Formula  Symmetry  Method  Remark  Result
Nd2Zn3Tl3  No. 47  PET-OMat-S (machine-learned potential)  -  arithmetic mean of the Voigt and Reuss shear moduli 21.73 GPa; Young's modulus (Voigt–Reuss–Hill average) 56.92 GPa; polycrystalline Poisson's ratio ν (Hill average) 0.310; longitudinal sound velocity vl (polycrystalline) 2.916 km s⁻¹; isotropic aggregate VS 1.531 km s⁻¹; Debye temperature from elastic constants 175.3 K
CuFeSeTe  Pmm2  rev-vdW-DF2  doubtful  N(E) within ~0.4 eV of EF 0.421 states/eV per atom